First-principles data

Q: What does PBEsol give for TaNbO4 (tantalum niobium oxide) (space group No. 65)?
A: The density of states within about 0.2 eV of the Fermi energy is 0.471 states/eV per atom.

Task: estimate the PBE+U result for GdPd9Ga2 (space group I41/amd).
Answer: a 10.90 angstrom and cell parameter along the c axis 6.774 angstrom